Computed values

SiO$_{2}$ (amorphous, densified), one Ar atom, bottleneck of one cell, ring = 9 Si + 9 O, d(bottleneck center–nearest atom) = 1.99 Å in the unperturbed host, guest–host d$_{min}$ = 2.54 Å for Ar···O by rev-vdW-DF2 on r²SCAN+rVV10 geometries (remark: not checked against measurements; the glass is a bond-switching model) -> E$_{TS}$ − E$_{gas}$ for permeation (TS: highest point of the easiest path through the glass, gas: free-gas reference state) 2.29 eV, energy barrier for diffusion along the easiest path through the glass (highest point minus lowest-energy site) 2.17 eV
phosphosilicate glass with one P to eight Si (modelled as Si32P4O74), one Kr atom by rev-vdW-DF2 on r²SCAN+rVV10 geometries (remark: not checked against measurements; the glass is a bond-switching model; in some cells the gas only turns or shifts at the saddle, or counted from a lower form of the glass) -> median permeation barrier over 5 cells (highest point on the lowest-barrier path through the glass, relative to the free gas) 1.58 eV, 5-cell median of the bottleneck energy on the easiest diffusion path through the glass, relative to the most stable site 1.82 eV
porous organosilicate glass (SiCOH) with a CH3:Si ratio of 2:3 (Si$_{27}$C$_{18}$O$_{45}$H$_{54}$ model), one Cl2 molecule, closest guest–host pair Cl···H at 3.04 Å, in one cell's bottleneck centred 2.9 Å from the nearest atom of the glass without the guest by rev-vdW-DF2 on r²SCAN+rVV10 geometries (remark: not checked against measurements; the glass is a bond-switching model; for the intact gas, which may also react with the glass; what the saddle joins is unconfirmed; one of the path's saddles is unconfirmed, so the barrier may be too low; the top is approximate, as no saddle converged) -> E$_{TS}$ − E$_{gas}$ for permeation (TS: highest point of the easiest path through the glass, gas: free-gas reference state) -0.25 eV, energy barrier for diffusion along the easiest path through the glass (highest point minus lowest-energy site) 0.16 eV
amorphous SiCN:H with a hydrogen content of 39 at.% (simulation cell Si$_{36}$N$_{22}$C$_{28}$H$_{54}$), one HCl molecule, at the bottleneck of one simulation cell, centered 0.98 Å from the nearest atom of the unperturbed glass, shortest guest–host contact H···H 2.05 Å by r²SCAN+rVV10 (remark: not checked against measurements; the glass is a bond-switching model; for the intact gas, which may also react with the glass; the gas reacts beyond the saddle) -> E$_{TS}$ − E$_{gas}$ for permeation (TS: highest point of the easiest path through the glass, gas: free-gas reference state) 1.69 eV, energy barrier for diffusion along the easiest path through the glass (highest point minus lowest-energy site) 2.16 eV, zero-point contribution to the permeation barrier 0.05 eV